Formula; Space group; Theory; Result
CaLa3As4; Pm-3m; r2SCAN+rVV10; "absorption of a small sphere in water (400 to 700 nm) 12 μm²/μm³; absorption of a small sphere in water (700 to 1350 nm) 11 μm²/μm³"
In2TaF8; P-1; r2SCAN+rVV10; theoretical band gap 0.00 eV
BaBiF5; Pbcm; r²SCAN; volume 17.9 Å³/atom
AgFeCr2O8; P-3m1; r2SCAN+U; "nearest neighbours (Cr–O) 1.58 Å; nearest neighbours (Fe–O) 1.99 Å; nearest neighbours (Ag–O) 2.51 Å"
Sr2CeN2Cl2; I4/mmm; r²SCAN; "energy above hull 67 meV/atom; cohesive energy 4.77 eV/atom; density 4.46 g/cm³"
Y6Sn2TeSe3; C2/m; r2SCAN+rVV10; formation energy -1.61 eV/atom
Rb6BiSb; P-6m2; r2SCAN+rVV10; theoretical band gap 0.27 eV
FrCu2BrCl2; P21/m; r2SCAN+rVV10; "field gradient Vzz (Br) -12.8 ×10²¹ V/m²; field gradient's asymmetry (Br) 0.80; quadrupole coupling size (Br) 95.5 MHz; highest NQR line (Br) 52.5 MHz"
Li8LuO6; R-3; r²SCAN; "nearest neighbours (Li–O) 1.87 Å; nearest neighbours (Lu–O) 2.18 Å"
Ta2CSb2; R-3m; r2SCAN+rVV10; mean interband ε2 from 800 to 2500 nm 29
K3Lu(PO4)2; P21/m; r2SCAN shifted to the HSE06 gap; "onset of direct absorption at 1 per μm 7.79 eV; theoretical onset above band gap 0.92 eV; onset of direct absorption at 10 per μm 8.20 eV; direct absorption at 589 nm 0.00 per μm; efficiency of an ideal solar cell 0.5 μm thick by direct absorption 0.0 %"
Ba4NTe2; I4/mmm; r2SCAN+rVV10; "electrons per atom (filled shells, Ba 5p) 6.0; band centre from the Fermi level (filled shells, Ba 5p) -14.87 eV; electrons per atom (filled shells, N 2p) 4.8; band centre from the Fermi level (filled shells, N 2p) -2.34 eV; electrons per atom (filled shells, Te 5s) 1.9; band centre from the Fermi level (filled shells, Te 5s) -12.19 eV"
TiCoCuZn; F-43m; r²SCAN; net magnetic moment 0.00 μB/atom
La12SnSi5; Immm; r²SCAN; "electrons per atom (filled shells, Sn 5p) 3.1; band centre from the Fermi level (filled shells, Sn 5p) -1.62 eV; electrons per atom (filled shells, Si 3p) 2.8; band centre from the Fermi level (filled shells, Si 3p) -2.16 eV"
murchisite (Cr5S6); P-31c; r²SCAN; "reflectance (450 nm) 27 %; reflectance (550 nm) 28 %; reflectance (633 nm) 31 %; reflectance (650 nm) 31 %"
FrMo2O6; Fd-3m; r2SCAN+U; theoretical band gap with spin-orbit coupling 0.00 eV
Mg3NiGa3Ge2; P-62m; r²SCAN; states at the Fermi level 0.16 per eV per atom
K2MnU2Se6; C2/m; r2SCAN+rVV10; "electrons per atom (filled shells, K 3p) 6.0; band centre from the Fermi level (filled shells, K 3p) -14.47 eV; electrons per atom (filled shells, Mn 3d) 5.3; band centre from the Fermi level (filled shells, Mn 3d) -3.66 eV; electrons per atom (filled shells, U 6d) 2.4; electrons per atom (filled shells, U 5f) 2.9"
ZnIn6Sn2; C2/m; r²SCAN; "absorption of a small sphere in water (400 to 700 nm) 3.8 μm²/μm³; absorption of a small sphere in water (700 to 1350 nm) 0.97 μm²/μm³"
CsPd2Bi; Pmmn; r2SCAN+rVV10; volume 30.0 Å³/atom
C2H7K2NO13V2; P-1; r2SCAN + SOC; "valence spin splitting 0.00 meV; valence spin splitting coefficient α 0.00 eV Å; conduction spin splitting 0.00 meV; conduction spin splitting coefficient α 0.00 eV Å"
rubidium dihydrogen phosphite (RbH2PO3); P21/c; r²SCAN; formation energy -1.75 eV/atom
SrPt2Zn2; I4/mmm; r²SCAN; formation energy -0.75 eV/atom
BaYPdSe3; P21/m; HSE; theoretical band gap 0.00 eV